DFT results

- ScN (space group Fm-3m), in tension along [110], other stresses relaxed: r²SCAN (remark: past the first instability in r2SCAN) d(Sc–N) of the most stretched bond at tensile strain ε = 22.5% 2.521 Å, d(Sc–N) of the most stretched bond at tensile strain ε = 25% 2.555 Å, d(Sc–N) of the most stretched bond at tensile strain ε = 27.5% 2.590 Å, d(Sc–N) of the most stretched bond at tensile strain ε = 30% 2.626 Å, d(Sc–N) of the most stretched bond at tensile strain ε = 32.5% 2.662 Å, d(Sc–N) of the most stretched bond at tensile strain ε = 35% 2.698 Å